Calculated properties

## Pb$_{3}$SnSe$_{2}$Te$_{2}$ (space group P4mm, No. 99), Sb-on-Sn substitution, 1 in 4
TASK results
calculated maximum gap around the Fermi energy: 0.271 eV
calculated E$_{gap}$ (HOMO-LUMO): 0.000 eV